Calculated properties

[TM] trigonal MgO6TeZr (P312), +3% (11-20) biaxial strain, out-of-plane dimension fixed: energy relative to the unstrained cell = 14.98 meV/atom, mean in-plane stress, positive in tension = 6.533 GPa
[PBEsol] tetragonal Al2As2GaP (I-4m2), -1% axial strain in the [001] direction: energy relative to the unstrained cell = 0.529 meV/atom, uniaxial stress, positive in tension = -0.736 GPa
[WC] monoclinic CaGe2Se4Sr (P2/m), +2.4% equibiaxial strain in (001): energy relative to the unstrained cell = 7.182 meV/atom, mean in-plane stress, positive in tension = 1.846 GPa
[PBEsol] rhombohedral GeSi3Sn4 (R3m), shear strain of +2.25% between the [1-100] and [0001] directions: energy relative to the unstrained cell = 1.047 meV/atom, shear stress = 0.558 GPa